With r2SCAN+rVV10, we obtain for the reaction In-O-H* + Zr(NMe2)4 → In-O-Zr(NMe2)3* + HNMe2 (next cycle's ligand exchange; following O-H* + InMe3 → O-InMe2* + CH4 and then O-InMe2* + H2O → O-InMe(OH)* + CH4 and then O-InMe(OH)* + H2O → O-In(OH)2* + CH4; the grafted In is bonded to one O and one OH of the surface) on (101) surface of α-cristobalite SiO2 with 4.9 Q³ silanols per nm² (1.63 nm² cell) (remark: the starting surface has a lower form) an E_HOMO − E_vac of the slab after the reaction step with any gaseous product removed of -5.17 eV, a lowest unoccupied orbital energy of the slab on the vacuum scale after the step, once any gaseous product has left of -1.50 eV and a net change over the step in the simulation cell's out-of-plane dipole (positive outwards, initial surface to final surface, any gas-phase product removed) of 0.95 e Å.
With r2SCAN+rVV10, we obtain for the reaction N-W(NtBu)2(NMe2)* + N2H4 → N-W(NtBu)2(NHNH2)* + HNMe2 (co-reactant's ligand exchange; following N-H* + W(NtBu)2(NMe2)2 → N-W(NtBu)2(NMe2)* + HNMe2; the grafted W is bonded to one NH of the surface) on β-Si3N4(0001) terminated with 6.0 NH2 and 6.0 NH groups per nm² (1.50 nm² cell) a highest occupied level of the slab relative to the vacuum level before the reaction of -4.32 eV, a lowest unoccupied orbital energy of the unreacted slab on the vacuum scale of -0.79 eV, an E_HOMO − E_vac of the slab after the reaction step with any gaseous product removed of -4.31 eV and a lowest unoccupied orbital energy of the slab on the vacuum scale after the step, once any gaseous product has left of -1.08 eV.